DFT results

r2SCAN+rVV10 gives a (010) slab of CoNiAs in Pnma, no. 62 (7.0 Å film) a surface energy per unit area of 2.03 J m-2.
HSEsol gives a (10-10) slab of Zr3In in P63/mmc, no. 194 (10.8 Å film) (remark: doubtful: it includes the strain energy of another functional's geometry) a surface energy per unit area of 1.95 J m-2.
DFT-HSE06 predicts that a (100) slab of FeCo4 in I4/m, no. 87 (9.4 Å film) (remark: doubtful: it includes the strain energy of another functional's geometry) has a surface energy per unit area of 2.42 J m-2.
r2SCAN+D3(BJ) gives the (11-20) surface of Ag2GaAl4 in R-3m (7.5 Å film) (remark: doubtful: it includes the strain energy of another functional's geometry) a surface energy per unit area of 1.11 J m-2.
PET-MAD-S 1.6 (machine-learned potential) predicts that a (110) slab of La2STe2 in Cmc21, no. 36 (8.7 Å film) has a surface energy per unit area of 0.68 J m-2.
DFT-HSE06 predicts that the (11-20) surface of Sr2AsI in R-3m (13.7 Å film) has a surface energy per unit area of 0.63 J m-2.
DFT-HSE06 predicts that a (101) slab of Ti2WGe2 in P4/mbm, no. 127 (12.3 Å film) (remark: doubtful: it includes the strain energy of another functional's geometry) has a surface energy per unit area of 2.30 J m-2.
PET-OMat-S (machine-learned potential) gives a (10-10) slab of Pd3Au3Ag in P63/m, no. 176 (12.9 Å film) a surface energy per unit area of 1.10 J m-2.
PET-OMat-S (machine-learned potential) predicts that a (100) slab of YMoO3 in Pnma, no. 62 (11.8 Å film) (remark: not the ground state) has a surface energy per unit area of 1.43 J m-2.
HISS gives a (100) slab of SrZnGa in Imm2, no. 44 (9.2 Å film) (remark: doubtful: it includes the strain energy of another functional's geometry) a surface energy per unit area of 0.90 J m-2.
PBEsol+D3(BJ) gives a (010) slab of LiCNS in Pnma, no. 62 (9.1 Å film) (remark: doubtful: it includes the strain energy of another functional's geometry) a surface energy per unit area of 0.40 J m-2.
DFT (LDA) predicts that a (001) slab of ScAu3 in Pmmn, no. 59 (14.9 Å film) (remark: doubtful: it includes the strain energy of another functional's geometry) has a surface energy per unit area of 1.39 J m-2.
DFT-r2SCAN gives the (11-20) surface of Ta2N in P-31m (10.5 Å film) a surface energy per unit area of 3.42 J m-2.
DFT-r2SCAN predicts that a (10-10) slab of Ca2MgRh3 in P63/mmc, no. 194 (4.7 Å film) has a surface energy per unit area of 1.21 J m-2.
DFT-r2SCAN predicts that a (110) slab of LaSc2Ni in P4/mmm, no. 123 (6.9 Å film) has a surface energy per unit area of 1.08 J m-2.
DFT-HSE06 gives a (110) slab of Zr2PdAl in P4/mmm, no. 123 (6.4 Å film) (remark: doubtful: it includes the strain energy of another functional's geometry) a surface energy per unit area of 1.62 J m-2.
DFT-PBEsol predicts that a (101) slab of BaLa2Zn3 in P4/mmm, no. 123 (14.3 Å film) has a surface energy per unit area of 0.92 J m-2.
PET-OMat-S (machine-learned potential) gives the (10-10) surface of CoGa2Al6 in P-62m (5.9 Å film) a surface energy per unit area of 0.83 J m-2.
SevenNet-0+D3(BJ) (machine-learned potential) gives a (100) slab of AgIBr2 in C2/m, no. 12 (11.0 Å film) a surface energy per unit area of 0.18 J m-2.
DFT (LDA) predicts that a (100) slab of YScAs in P4/nmm, no. 129 (8.1 Å film) (remark: doubtful: it includes the strain energy of another functional's geometry) has a surface energy per unit area of 1.45 J m-2.
DFT-r2SCAN gives a (100) slab of LaTiPt2Zn in I-4m2, no. 119 (6.0 Å film) a surface energy per unit area of 1.41 J m-2.
DFT-r2SCAN predicts that a (100) slab of HfPtNiZn in I-4m2, no. 119 (5.9 Å film) has a surface energy per unit area of 1.97 J m-2.
DFT-PBEsol predicts that a (001) slab of KLiO in Cmce, no. 64 (9.6 Å film) has a surface energy per unit area of 0.84 J m-2.
DFT-r2SCAN gives a (001) slab of vanadium monoboride in Pnma, no. 62 (6.4 Å film) a surface energy per unit area of 4.22 J m-2.
HISS gives a (010) slab of Sc3RhCo2Ge3 in Amm2, no. 38 (22.1 Å film) (remark: doubtful: it includes the strain energy of another functional's geometry) a surface energy per unit area of 2.26 J m-2.
PET-OMAD-S (machine-learned potential) gives the (10-10) surface of Ti3Rh4Au in R-3m (5.0 Å film) a surface energy per unit area of 2.01 J m-2.
DFT-HSE06 gives a (11-20) slab of yttrium hypocarbide electride in R-3m, no. 166 (7.1 Å film) (remark: doubtful: it includes the strain energy of another functional's geometry) a surface energy per unit area of 1.32 J m-2.
PET-OMat-S (machine-learned potential) gives a (100) slab of WTi3C4 in I4/mmm, no. 139 (6.4 Å film) a surface energy per unit area of 1.43 J m-2.
MS1 gives a (100) slab of Sc2Pd2Sn in P4/mbm, no. 127 (15.0 Å film) (remark: doubtful: it includes the strain energy of another functional's geometry) a surface energy per unit area of 1.48 J m-2.
DFT-PBEsol predicts that a (0001) slab of Pd2Cu7 in P-31m, no. 162 (12.5 Å film) has a surface energy per unit area of 1.76 J m-2.
SevenNet-0 (machine-learned potential) gives a (101) slab of Ag4Cu in I4/m, no. 87 (10.0 Å film) a surface energy per unit area of 0.96 J m-2.
DFT-PBEsol predicts that a (11-20) slab of Mo2GaB in P63/mmc, no. 194 (7.7 Å film) has a surface energy per unit area of 3.02 J m-2.